Calculated properties

revPBE gives WMoCo3Ni3 [P3m1] (2 + 2 superlattice) a density of states within about 0.4 eV of the Fermi level of 0.982 states/eV per atom.